Simulation summary

r²SCAN run on CoSi2 in Fm-3m, cubic, cleavage fracture on a (111) plane decorated with Mn_Co substitutional defects, fluorite-type structure, 2.05 Mn per nm² or 1 per 4 primitive cells of the plane, neutral cell, cut between atomic planes 1.53 Å apart, with Si outermost on both sides finished: rigid separation energy (at a rigid opening of 0.25 Å) = 0.405 J/m², rigid separation energy (at a rigid opening of 0.45 Å) = 0.990 J/m², rigid separation energy (at a rigid opening of 0.65 Å) = 1.566 J/m², rigid separation energy (at a rigid opening of 0.9 Å) = 2.169 J/m², rigid separation energy (at a rigid opening of 1.4 Å) = 2.899 J/m², rigid separation energy (at a rigid opening of 2.2 Å) = 3.212 J/m²
r²SCAN run on PtAl2 in Fm-3m, cubic, bound N–vacancy pair, with the vacancy on the Al site,, N next to 4 Al, one Pt atom moved from its own site to a site of Al (remark: not checked against measurements; the lowest interstitial has a host atom off its site, which may take a high barrier to reach; in the undisturbed crystal it would dissolve less, bind to vacancies much more strongly and perhaps move faster; a site further from the vacancy may bind it more) finished: binding energy of interstitial N to the vacancy (positive if they attract, without zero-point energy) = 0.03 eV, binding energy of interstitial N to the vacancy (positive if they attract, with zero-point energy) = 0.03 eV
r²SCAN+rVV10 run on gold (100) surface, bare before adsorption, with 3.0 × 10¹⁴ Cl atoms/cm² adsorbed, 1.34 nm² cell finished: mean Bader charge (added Cl bonded to 2 Au) = -0.41 e, mean Cl-Au bond length (added Cl bonded to 2 Au) = 2.472 Å
HSE run on sinoite (Si2N2O), substitutional Mn on the Si site, charge -2, spin 5/2, about C1 symmetry, nucleus: Si with 1 O at 1.56 Å and 3 N at 1.75 Å, 3.13 Å from the atom with the most spin (remark: the isotropic part lacks core polarization) finished: isotropic ²⁹Si hyperfine coupling a = -4.91 MHz, axial ²⁹Si hyperfine coupling b (A∥ = a + 2b) = -0.52 MHz
LAK on r²SCAN geometries run on amorphous In-Ga-Zn-O (In:Ga:Zn = 1:1:2), Ga atom (bonded to 4 O; 3.84 Å from the defect) at interstitial H (charge -1; as a hydroxyl; nearest metals Zn at 2.5 Å, Zn at 2.6 Å, Ga at 2.7 Å, In at 2.9 Å and Zn at 3.0 Å) (remark: such values missed their lab check; a learned potential made the glass; metals trap two of the electrons, and in HSE06 such forms are almost never as stable as charge +1; includes a lasting rearrangement of the glass) finished: quadrupole coupling C_Q of ⁷¹Ga = 10.9 MHz
r²SCAN run on amorphous In-Ga-Zn-O (In:Ga:Zn = 2:1:3), O atom (bonded to 1 In and 2 Zn; 3.66 Å from the defect) at interstitial H (charge +1; as a hydroxyl; nearest metals Zn at 2.6 Å, Ga at 2.8 Å, In at 2.8 Å, In at 2.8 Å and Ga at 2.9 Å) (remark: not checked against measurements; a learned potential made the glass; includes a lasting rearrangement of the glass; without the cell's charged background, about 0.2 eV higher per unit of positive charge; with the core hole its sign may differ) finished: initial-state O 1s binding-energy shift (relative to its element's mean in the defect-free film) = -0.67 eV, initial-state O 1s binding-energy shift (relative to the same atom without the defect) = -0.10 eV
HSE06 on r²SCAN geometries run on amorphous In-Ga-Zn-O (In:Ga:Zn = 1:3:6), Ga atom (bonded to 4 O at 1.82 to 1.90 Å), defect-free, quenched sample 8 (remark: such values missed their lab check; a learned potential made the glass) finished: quadrupole coupling C_Q of ⁷¹Ga = 11.1 MHz
LC-ωPBE-D3(BJ)/SMD//B3LYP-D4 run on aqueous-phase scission of the silicon–oxygen bond in SiF3-OSiH3 (a molecular model for SiO2) by HF, 6 further explicit waters, etchant at 1 mol/L, associative path (remark: this method missed its lab check) finished: Gibbs energy of the product complex relative to the separated reactants (25 °C) = 1.5 kJ/mol
r²SCAN run on HfZrO4 in Pc, S on O's site, on the O site with 2 Hf + 1 Zr neighbours at a mean 2.11 Å, net spin 1 μB at charge +3 and 0 μB at charge +2, in a metastable form at charge +3 (remark: one charge is never the lowest (negative U); one charge would lose its carrier to a band; the host also self-traps holes; such energies were too low in their lab check) finished: vertical photoionization energy (hole release from charge +3) = 0.87 eV
RPBE on r²SCAN geometries run on W-site Re in amorphous W36Si14N50, mean over sites (remark: not checked against measurements; a learned potential made the glass; sites were chosen for an easy hop of the host's atom) finished: binding energy to a neighbouring W vacancy (positive if they attract) = -0.47 eV
LAK on r²SCAN geometries run on gallium zinc oxide (amorphous, 1 Ga per 1 Zn), O atom (bonded to 1 Ga and 3 Zn; 2.95 Å from the defect) at an O vacancy holding one H (charge +1; as H on metal; the missing O was bonded to 2 Ga and 1 Zn; nearest metals Zn at 1.9 Å, Ga at 2.0 Å, Ga at 3.1 Å, Zn at 3.3 Å and Zn at 3.5 Å) (remark: such values missed their lab check; a learned potential made the glass) finished: quadrupole coupling C_Q of ¹⁷O = -2.31 MHz
PBEsol on r²SCAN+rVV10 geometries run on free-standing Hf0.5Zr0.5O2 slab (parent phase: tetragonal P42/nmc, orientation: (101), cation layers: 6), indexed on a 3.6 × 3.6 × 5.2 Å cell, Hf and Zr in alternate planes, with 2 H2O taken up on each face, doped with 2 Y for Hf and 1 O vacancy per 45 Å² cell, dopants in the second cation layer at the face with the higher vacuum level before doping (remark: not checked against measurements) finished: solution energy (taking up bixbyite Y2O3 and giving off monoclinic HfO2) = -0.364 eV per Y
HSE run on interstitial H near the interface of HfO2 on GaAs(110), 1.9 Å into the GaAs from interface 2, the lower (110) face of GaAs against HfO2, bonded to 1 As + 1 Ga at charge +1, bonded to 1 Ga at charge -1 (remark: one site in one model; its depth differs with its charge) finished: net spin moment (charge state +1) = 0.00 μB, length of the H atom's shortest bond, to As (charge state +1) = 1.530 Å, intrinsic atomic orbital (IAO) charge of the H atom (charge state +1) = -0.05 e
r²SCAN run on GaAs in F-43m, cubic, O dopant on the As sublattice at the Ga-core Lomer dislocation (pure edge), Burgers vector 1/2⟨110⟩, line along ⟨110⟩, glide plane (001), core structure: 5/7 ring, one defect per 16.0 Å of line (remark: the crystal between the cell's cores is strongly sheared) finished: distance from O to its nearest atom (at the core, charge +1) = 1.92 Å, Löwdin charge of O (at the core, charge +1) = -0.67 e, distance of its best site from the core's centre (charge +1) = 3.7 Å, excess Voronoi volume of its best site in the clean core (charge +1) = -6.0 %
HISS run on AlN, substitutional Mo on the Al site, net spin 4 μB at charge -1 and 5 μB at charge -2 (remark: such values missed their lab check) finished: emission width at 0 K (hole capture at charge -2) = 0.47 eV
rev-vdW-DF2 run on Al(CH3CH(CH2)CH3)2Cp adsorbed on the Al termination of Ni2Al3(10-11) (remark: this method missed its lab check; an adsorbate's ring lies on the surface, and has nearly left its metal) finished: formation energy (against Al(CH3CH(CH2)CH3)2Cp(g)) = -2.06 eV, formation energy (against Al(s), CH4(g) and H2(g)) = 8.83 eV
r²SCAN run on regular Si-Si bond with added H and OH near the interface of SiO2 on Si(001) (model 3), 1.6 Å into the Si from interface 1 (remark: one site in one model; a lower structure may be missing; its depth differs with its charge; not checked against measurements) finished: passivation reaction energy (negative if exothermic) exchanging atoms with H2 molecules and O2 molecules (Fermi level at mid-gap of Si) = -2.82 eV, passivation reaction energy (negative if exothermic) from H2O (Fermi level at mid-gap of Si) = -0.33 eV
PBEsol ΔSCF on r²SCAN+rVV10 geometries run on bare (111)-oriented aluminum surface, Cl atom (in Cl3Si; bonded to Si; one of 3 alike) of the adsorbed product of the step SiCl4 → SiCl3* + Cl*, coverage 0.91 per nm² (remark: not checked against measurements; the product may have lower forms) finished: core-level Cl 2p3/2 binding-energy shift (relative to Cl bonded to Si in gaseous SiCl4, after adding the adsorbate-free surface's work function) = -3.34 eV
ωB97X-D3(BJ) run on the gas-phase protolysis MoF5 + H2O2 → Mo(OOH)F4 + HF finished: reaction entropy at 298 K and 1 bar = -30.8 J/(mol K), zero-point contribution to the reaction enthalpy = -2.7 kJ/mol
r²SCAN+rVV10 run on short-circuited capacitor of tetragonal P4mm PbZr0.5Ti0.5O3(001) with Ni-terminated NiAl(001) electrodes, 16 cation planes thick, ending in (Zr,Ti)O2 below and PbO above, ordered alloy, CsCl-type NiAl strained to fit the film, abrupt single-domain model, polarized away from the top interface (remark: not checked against measurements) finished: out-of-plane strain in the film's middle (relative to the bulk at the same in-plane lattice) = -1.4 %, mean out-of-plane polar cation-anion offset in the bulk = 0.42 Å
RPBE//rev-vdW-DF2 run on surface reaction Hf(NH2)F_ads → Hf(NH2)_ads + F_ads on HfN(100), Hf/N termination (remark: this method puts whole depositions too far uphill) finished: reaction energy (each species adsorbed separately) = 0.82 eV
r²SCAN+rVV10//rev-vdW-DF2 run on reaction Cu(hfac)(vtms)(g) + 2 Al(C2H5)3(g) → CuAl(s) + Al(C2H5)2(hfac)(g) + vtms(g) + 2 C2H4(g) + 2 C2H6(g), hfac: hexafluoroacetylacetonate, vtms: vinyltrimethylsilane, SiC5H12 (remark: this method missed its lab check, putting depositions too far uphill) finished: electronic reaction energy = -2.23 eV, reaction free energy with each gas at 1 bar (200 °C) = -4.09 eV, reaction free energy with each gas at 1 bar (300 °C) = -4.46 eV, reaction free energy with each gas at 1 bar (400 °C) = -4.81 eV
GGA-PBEsol run on H–Si(100)(2×1) with one Si–H bond per dimer atom, band of the torsion of CH3 bonded to C (mixed with the skeletal bend at N bonded to two C and Hf; 2 modes per cell) at the reacting site after the step Si-H* + Hf(NEt2)4 → Si-Hf(NEt2)3* + HNEt2, 1.2 nm² cell (remark: the product may have lower forms; less sure, as it couples to atoms that were held) finished: harmonic wavenumber (intensity-weighted mean) = 294 cm-1
r²SCAN run on indium gallium oxide (amorphous, 1 In per 2 Ga), Ga atom (with a share of the trapped electrons; neighbours O at 1.91, 1.98, 2.08 and 2.10 Å; nearest metal In at 2.75 Å; 1.63 Å from the defect) at an O vacancy holding one H (charge -1; as H on metal; the missing O was bonded to 1 In and 2 Ga; nearest metals Ga at 1.6 Å, In at 1.7 Å, Ga at 2.1 Å, Ga at 3.2 Å and Ga at 3.8 Å) (remark: a learned potential made the glass; metals trap two of the electrons, and in HSE06 such forms are almost never as stable as charge +1) finished: gain of s electrons in the atom's sphere (relative to the same atom without the defect) = 0.08